Relaxed structures from a DFT study of a recoiling Al atom in AlAs (F-43m); bonded to 4 As, 144-atom cell at 0 K, 11° from pointing at a bonded neighbour, on a line that passes 0.5 Å from the As atom 2.4 Å ahead

They can include metastable forms, forms that only their symmetry keeps from distorting, and reference structures, such as a clean host or a free molecule. Many lattices were held, and may come from another functional. Learned potentials proposed many of the starting structures, and made any amorphous part.

A supercell after a recoil (72 Al and 72 As atoms), relaxed in r2SCAN:
144
Lattice="11.3525 -8.5144 -8.5144 11.3525 -8.5144 8.5144 -11.3525 -8.5144 8.5144" pbc="T T T"
Al 11.3 -8.551 -8.436
As 9.888 -9.984 -7.026
Al 11.306 -11.39 -5.569
Al 8.443 -8.559 -5.644
As 6.969 -9.951 -4.253
As 9.841 -12.782 -4.185
As 12.789 -10.133 -4.048
Al 5.61 -14.212 -2.787
Al 8.384 -11.352 -2.839
Al 11.32 -8.554 -2.85
Al 5.581 -8.547 -2.804
Al 14.299 -11.611 -2.559
Al 11.219 -13.876 -2.438
As 9.828 -9.901 -1.503
As 4.193 -15.646 -1.377
As 15.499 -15.592 -1.362
As 7.023 -12.803 -1.365
As 4.161 -9.968 -1.382
As 7.008 -7.138 -1.394
As 4.175 -4.292 -1.392
As 9.847 -15.616 -1.324
Al 14.363 -13.496 -0.639
Al 11.267 -11.622 -0.513
Al 16.934 -17.025 0.049
Al 5.588 -11.39 0.031
Al 8.442 -8.56 0.016
Al -0.062 -5.694 0.046
Al 5.576 -5.733 0.033
Al 2.761 -2.881 0.046
Al 11.239 -17.056 0.097
Al 2.775 -14.258 0.074
Al 8.429 -14.236 0.109
Al -0.044 -11.418 0.112
Al 2.76 -8.55 0.06
As 9.777 -12.46 1.198
As 12.65 -10.128 1.225
As 15.509 -18.464 1.442
As 12.792 -15.536 1.35
As 15.55 -12.767 1.415
As 6.971 -9.924 1.44
As 1.383 -15.697 1.528
As 7.006 -15.683 1.509
As 18.388 -15.643 1.455
As -1.475 -12.828 1.496
As 4.182 -12.801 1.473
As 1.335 -9.918 1.524
As -1.465 -7.104 1.479
As 4.143 -7.117 1.482
As 1.344 -4.285 1.477
As 10.422 -15.472 2.377
Al 11.58 -13.475 2.461
Al 11.312 -8.64 2.749
Al 16.952 -14.216 2.837
Al 14.182 -11.271 2.789
Al 8.351 -17.271 2.871
Al 14.108 -17.025 2.867
Al -0.046 -14.236 2.893
Al 5.591 -14.236 2.889
Al -2.873 -11.376 2.904
Al 2.775 -11.364 2.898
Al 8.413 -11.29 2.857
Al 5.575 -8.527 2.886
Al -2.895 -5.693 2.895
Al 2.713 -5.723 2.93
Al 2.783 -17.161 2.972
Al -0.057 -8.447 2.989
As 6.946 -18.608 4.32
As 12.712 -18.512 4.261
As -1.473 -15.659 4.267
As 4.194 -15.655 4.317
As 15.539 -15.629 4.275
As -4.332 -12.809 4.277
As 1.364 -12.8 4.305
As 7.052 -12.796 4.263
As 12.816 -12.649 4.321
As -1.475 -9.944 4.329
As 4.168 -9.932 4.329
As 9.879 -9.943 4.275
As 7.058 -7.154 4.287
As -4.306 -7.105 4.316
As 4.216 -4.351 4.27
As 1.258 -6.941 4.494
As 9.655 -16.04 4.586
Al 8.452 -19.948 5.729
Al 14.121 -19.927 5.712
Al 5.647 -17.054 5.708
Al -2.912 -14.256 5.683
Al 2.781 -14.222 5.724
Al 8.454 -14.192 5.725
Al 14.126 -14.235 5.694
Al -5.748 -11.387 5.7
Al -0.055 -11.379 5.724
Al 5.621 -11.37 5.712
Al 11.287 -11.327 5.72
Al -2.898 -8.526 5.743
Al 2.721 -8.485 5.732
Al 8.469 -8.543 5.728
Al 5.636 -5.75 5.693
Al 11.36 -17.219 5.829
As 7.027 -21.341 7.149
As 1.367 -15.656 7.118
As 7.063 -15.641 7.142
As 12.705 -15.639 7.132
As -1.482 -12.845 7.086
As 4.208 -12.799 7.129
As 9.889 -12.781 7.122
As -4.329 -9.977 7.135
As 7.024 -9.943 7.145
As 12.716 -9.946 7.148
As 9.888 -24.167 7.157
As 12.709 -21.349 7.154
As 9.873 -18.567 7.206
As 4.275 -18.441 7.154
As 1.33 -9.944 7.153
Al 2.78 -17.091 8.535
Al -0.062 -14.244 8.524
Al -2.926 -11.474 8.501
Al 2.759 -11.381 8.53
Al 8.462 -22.739 8.562
Al 5.679 -19.849 8.584
Al 8.494 -17.054 8.572
Al 5.614 -14.23 8.551
Al 8.449 -11.376 8.564
Al -5.755 -8.564 8.56
As -1.477 -15.667 9.939
As 1.364 -12.831 9.948
As -1.521 -10.1 9.936
As 7.088 -18.452 10.005
As 4.194 -15.659 9.963
As -4.329 -12.86 9.951
As 7.025 -12.802 9.974
As -7.166 -9.992 9.979
Al 5.649 -17.026 11.395
Al -2.886 -14.254 11.377
Al 2.772 -14.248 11.377
Al -5.771 -11.461 11.36
Al -0.073 -11.444 11.372
Al 5.572 -11.383 11.368
As 1.343 -15.704 12.749
As 4.224 -18.437 12.793
As -1.476 -12.842 12.816
As 4.181 -12.823 12.801
Al 2.777 -17.055 14.218
Al -0.048 -14.268 14.217

A supercell after a recoil (72 Al and 72 As atoms), relaxed in r2SCAN:
144
Lattice="11.3525 -8.5144 -8.5144 11.3525 -8.5144 8.5144 -11.3525 -8.5144 8.5144" pbc="T T T"
Al 11.299 -8.547 -8.457
As 9.878 -9.951 -7.025
Al 11.319 -11.38 -5.636
Al 8.437 -8.544 -5.637
As 9.897 -12.785 -4.202
As 7.012 -9.964 -4.226
As 12.755 -10.084 -4.124
Al 8.413 -11.399 -2.814
Al 5.568 -8.554 -2.823
Al 11.336 -8.542 -2.843
Al 14.067 -11.632 -2.623
As 9.844 -9.916 -1.466
As 9.899 -15.624 -1.354
As 7.024 -12.81 -1.378
As 4.174 -9.985 -1.395
As 7.005 -7.134 -1.419
As 4.188 -4.291 -1.401
Al 14.159 -14 -0.342
Al 16.931 -17.041 0.044
Al 8.443 -14.225 0.037
Al 5.595 -11.388 0.031
Al 2.733 -8.552 -0.006
Al 8.421 -8.522 0.023
Al 5.592 -5.723 0.017
Al 2.779 -2.876 0.031
Al 5.653 -17.077 0.069
Al 11.299 -17.045 0.094
Al 2.793 -14.269 0.062
Al -0.06 -11.46 0.073
Al 11.102 -11.125 0.163
As 12.889 -15.47 1.157
As 15.516 -12.78 1.364
As 9.859 -12.739 1.405
As 1.353 -9.98 1.449
As 7.023 -9.962 1.435
As 12.749 -9.932 1.446
As -1.482 -7.129 1.433
As 4.168 -7.149 1.423
As 1.348 -4.297 1.439
As 15.517 -18.465 1.455
As 1.383 -15.694 1.504
As 7.081 -15.648 1.491
As 18.366 -15.642 1.456
As -1.48 -12.854 1.493
As 4.205 -12.822 1.462
Al 11.573 -13.968 2.621
Al 14.056 -17 2.813
Al 16.91 -14.222 2.828
Al 2.763 -5.728 2.848
Al 16.94 -19.892 2.874
Al 2.802 -17.133 2.929
Al 8.511 -17.083 2.907
Al -0.044 -14.251 2.889
Al 5.629 -14.241 2.883
Al -2.902 -11.404 2.872
Al 2.78 -11.391 2.865
Al 8.441 -11.338 2.886
Al 14.197 -11.345 2.861
Al -0.085 -8.566 2.854
Al 5.601 -8.543 2.855
Al 11.286 -8.518 2.876
Al -2.884 -5.717 2.871
As 10.789 -16.018 3.35
As 7.001 -18.575 4.25
As 7.073 -7.147 4.241
As 12.759 -18.546 4.293
As -1.475 -15.667 4.284
As 4.216 -15.664 4.302
As 15.508 -15.638 4.26
As -4.35 -12.82 4.262
As 1.373 -12.813 4.291
As 6.985 -12.733 4.283
As 12.771 -12.695 4.296
As -1.476 -9.985 4.292
As 4.174 -9.949 4.279
As 9.872 -9.941 4.289
As -4.284 -7.134 4.297
As 1.357 -7.142 4.283
As 4.149 -4.354 4.31
As 9.084 -16.035 5.093
Al 11.265 -17.079 5.649
Al 5.677 -5.726 5.647
Al 11.282 -22.742 5.731
Al 14.145 -19.969 5.704
Al 8.463 -19.914 5.712
Al 5.631 -17.112 5.693
Al -2.914 -14.246 5.672
Al 2.807 -14.221 5.704
Al 14.112 -14.218 5.687
Al -5.725 -11.387 5.71
Al -0.05 -11.398 5.71
Al 5.582 -11.336 5.72
Al 11.286 -11.346 5.708
Al -2.875 -8.556 5.712
Al 2.768 -8.556 5.715
Al 8.45 -8.536 5.723
Al -0.078 -5.764 5.663
Al -5.722 -5.738 5.714
Al 8.238 -14.025 5.916
As 4.245 -7.11 7.035
As 7.04 -21.334 7.122
As 4.172 -18.544 7.117
As 1.379 -15.643 7.108
As 12.672 -15.635 7.078
As -1.486 -12.848 7.081
As 4.195 -12.789 7.141
As -4.295 -9.977 7.136
As 1.337 -9.957 7.138
As 12.713 -9.958 7.139
As 7.017 -9.938 7.144
As 9.871 -24.164 7.152
As 12.731 -21.368 7.16
As 9.931 -18.57 7.16
As 9.868 -12.725 7.169
As -7.126 -7.155 7.151
As 6.889 -15.643 7.257
Al 5.648 -19.885 8.544
Al 2.81 -17.053 8.508
Al 8.479 -17.079 8.499
Al -0.05 -14.228 8.518
Al 11.278 -14.225 8.522
Al -2.899 -11.46 8.519
Al 2.761 -11.379 8.545
Al 8.444 -22.744 8.558
Al 5.535 -14.205 8.643
Al 8.443 -11.337 8.586
As -1.47 -15.645 9.934
As -1.509 -10.053 9.924
As 7.07 -18.477 9.958
As 4.154 -15.662 10.02
As -4.345 -12.843 9.955
As 1.359 -12.824 9.955
As 7.035 -12.787 9.993
As -7.148 -9.994 9.974
Al 5.655 -17.058 11.377
Al -2.878 -14.221 11.36
Al 2.75 -14.231 11.408
Al -5.783 -11.456 11.401
Al -0.052 -11.4 11.376
As 4.239 -18.453 12.804
As 1.351 -15.649 12.834
As -1.47 -12.821 12.8
As 4.221 -12.849 12.806
Al 2.793 -17.067 14.235
